{"compound": "reaction Ir(cyclo[CH2CHCHCHCHCH])(EtCp)* → Ir(EtCp)* + cyclo[CH2CHCHCHCHCH]* on Ir(211)", "method": "harmonic transition-state theory on optB88-vdW//rev-vdW-DF2", "remark": "the same calculation in rev-vdW-DF2 missed its lab check on barriers; close to its periodic image, so may depend on the cell's size; an earlier saddle may be higher", "log10(k_1/s⁻¹), forward step, T = 200 °C": 11.9, "log10(k_1/s⁻¹), forward step, T = 300 °C": 12.0, "log10(k_1/s⁻¹), forward step, T = 400 °C": 12.1, "log10 of the reverse rate coefficient in s⁻¹ per surface site at 300 °C, for unit coverages of the reacting species": 5.7}
{"compound": "reaction MoO(acac)2(OH)* → MoO(acac)2* + OH* on Mo(321)", "system": "acac: acetylacetonate", "method": "harmonic transition-state theory on RPBE//rev-vdW-DF2", "log10(k_1/s⁻¹), forward step, T = 200 °C": 10.5, "log10(k_1/s⁻¹), forward step, T = 300 °C": 10.9, "log10(k_1/s⁻¹), forward step, T = 400 °C": 11.1, "log10 of the reverse rate coefficient in s⁻¹ per surface site at 300 °C, for unit coverages of the reacting species": 6.1}
{"compound": "the reaction Ru(cyclo[CCHCHCHCHCH])* → Ru* + cyclo[CCHCHCHCHCH]* on Ru(10-15)", "method": "harmonic transition-state theory on RPBE//rev-vdW-DF2", "remark": "no saddle, and the path may rise further", "log10(k_1/s⁻¹), forward step, T = 200 °C": 9.1, "log10(k_1/s⁻¹), forward step, T = 300 °C": 9.7, "log10(k_1/s⁻¹), forward step, T = 400 °C": 10.1, "log10 of the reverse rate coefficient in s⁻¹ per surface site at 300 °C, for unit coverages of the reacting species": 10.5}
{"compound": "PO* + * → O* + P* on Si-terminated Mo3Si(110), with * a surface site", "method": "harmonic transition-state theory on rev-vdW-DF2", "remark": "this method missed its lab check on barriers; the saddle has no imaginary mode on a rigid slab", "log10(k_1/s⁻¹), forward step, T = 200 °C": 11.2, "log10(k_1/s⁻¹), forward step, T = 300 °C": 11.5, "log10(k_1/s⁻¹), forward step, T = 400 °C": 11.7, "log10 of the reverse rate coefficient in s⁻¹ per surface site at 300 °C, for unit coverages of the reacting species": 4.3}
{"compound": "cleavage of hydrogen from surface-bound SiH2F2, with SiHF2 and H both staying adsorbed, on tetragonal WSi2(112) terminated by silicon", "method": "harmonic transition-state theory on r²SCAN+rVV10//rev-vdW-DF2", "remark": "the same calculation in rev-vdW-DF2 missed its lab check on barriers", "log10(k_1/s⁻¹), forward step, T = 200 °C": 8.5, "log10(k_1/s⁻¹), forward step, T = 300 °C": 9.0, "log10(k_1/s⁻¹), forward step, T = 400 °C": 9.3, "log10 of the reverse rate coefficient in s⁻¹ per surface site at 300 °C, for unit coverages of the reacting species": -1.3, "log10 of the reactive sticking probability at 300 °C": -4.0}
{"compound": "the reaction Ti(HBr)NBr3* → TiNBr3* + HBr* on N/Ti-terminated TiN(100)", "method": "harmonic transition-state theory on optB88-vdW//rev-vdW-DF2", "remark": "the same calculation in rev-vdW-DF2 missed its lab check on barriers; freeing the products takes more than this barrier; only an estimate, as no saddle converged; a reactant or product has no intact minimum", "log10(k_1/s⁻¹), forward step, T = 200 °C": 10.4, "log10(k_1/s⁻¹), forward step, T = 300 °C": 10.7, "log10(k_1/s⁻¹), forward step, T = 400 °C": 10.9}
{"compound": "elementary step Si2H6_ad → 2 SiH3_ad on Rh(111) with a Cl precoverage of 6.0 × 10¹⁴ atoms/cm²", "system": "1.01 nm² surface supercell", "method": "harmonic transition-state theory on rev-vdW-DF2", "remark": "this method missed its lab check on clean surfaces' barriers; it may split as it lands; the path may rise further; only an estimate, as no saddle converged; further bonds break past the saddle", "log10(k_1/s⁻¹), forward step, T = 200 °C": 11.9, "log10(k_1/s⁻¹), forward step, T = 300 °C": 11.9, "log10(k_1/s⁻¹), forward step, T = 400 °C": 11.9}
{"compound": "surface reaction CH3NC(CH3)NCH2* + O* ⟶ CH3NC(CH3)NCH* + OH* on the Ni(111) slab", "method": "harmonic transition-state theory on RPBE//rev-vdW-DF2", "log₁₀(k_1/s⁻¹), forward step, per site with θ = 1 for each adsorbed reactant, T = 200 °C": 1.0, "log₁₀(k_1/s⁻¹), forward step, per site with θ = 1 for each adsorbed reactant, T = 300 °C": 3.2, "log₁₀(k_1/s⁻¹), forward step, per site with θ = 1 for each adsorbed reactant, T = 400 °C": 4.7, "log10 of the reverse rate coefficient in s⁻¹ per surface site at 300 °C, for unit coverages of the reacting species": 4.4}
{"compound": "(CH3)3CN* → CH3C(CH2)(CH3)N* + H* on the Si-terminated Mo5Si3(110) surface", "method": "harmonic transition-state theory on optB88-vdW//rev-vdW-DF2", "remark": "the same calculation in rev-vdW-DF2 missed its lab check on barriers; the barrier may be too low, as DFT didn't follow the whole path", "log10(k_1/s⁻¹), forward step, T = 200 °C": -4.3, "log10(k_1/s⁻¹), forward step, T = 300 °C": -1.4, "log10(k_1/s⁻¹), forward step, T = 400 °C": 0.6, "log10 of the reverse rate coefficient in s⁻¹ per surface site at 300 °C, for unit coverages of the reacting species": -1.0}
{"compound": "TiBr4* + SiH3* -> TiBr3* + SiH3Br* on Si-terminated C54-TiSi2 (111)", "method": "harmonic transition-state theory on rev-vdW-DF2", "remark": "this method missed its lab check on barriers", "log₁₀(k_1/s⁻¹), forward step, per site with θ = 1 for each adsorbed reactant, T = 200 °C": 7.8, "log₁₀(k_1/s⁻¹), forward step, per site with θ = 1 for each adsorbed reactant, T = 300 °C": 8.5, "log₁₀(k_1/s⁻¹), forward step, per site with θ = 1 for each adsorbed reactant, T = 400 °C": 9.0}
{"compound": "splitting of surface-bound MoF5 into adsorbed MoF4 and one fluorine adatom on the silicon-terminated (112) face of tetragonal MoSi2 precovered with 7.3 hydrogen atoms per square nanometer", "system": "1.24 nm² surface supercell", "method": "harmonic transition-state theory on optB88-vdW//rev-vdW-DF2", "remark": "the same calculation in rev-vdW-DF2 missed its lab check on clean surfaces' barriers; the surface itself rearranges; the layer rearranges into a higher form than its reference, and a lower one may exist; no saddle, as the path falls straight to the products; may be too fast, as any rise to the separated fragments isn't counted; further bonds break past the saddle", "log10(k_1/s⁻¹), forward step, T = 200 °C": 11.0, "log10(k_1/s⁻¹), forward step, T = 300 °C": 11.2, "log10(k_1/s⁻¹), forward step, T = 400 °C": 11.4}
{"compound": "the reaction SiCl2CH3* → CH3* + SiCl2* on Si-terminated PtSi(011) (axes b < a < c)", "method": "harmonic transition-state theory on RPBE//rev-vdW-DF2", "log10(k_1/s⁻¹), forward step, T = 200 °C": -4.3, "log10(k_1/s⁻¹), forward step, T = 300 °C": -1.4, "log10(k_1/s⁻¹), forward step, T = 400 °C": 0.7, "log10 of the reverse rate coefficient in s⁻¹ per surface site at 300 °C, for unit coverages of the reacting species": -2.2}
{"compound": "decomposition of chemisorbed or physisorbed CH3NH to surface-bound CH2NH and H on Ni/Si-terminated NiSi(111)", "method": "harmonic transition-state theory on r²SCAN+rVV10//rev-vdW-DF2", "remark": "the same calculation in rev-vdW-DF2 missed its lab check on barriers; the barrier may be too low, as DFT didn't follow the whole path", "log10(k_1/s⁻¹), forward step, T = 200 °C": 2.5, "log10(k_1/s⁻¹), forward step, T = 300 °C": 4.1, "log10(k_1/s⁻¹), forward step, T = 400 °C": 5.2, "log10 of the reverse rate coefficient in s⁻¹ per surface site at 300 °C, for unit coverages of the reacting species": 0.0}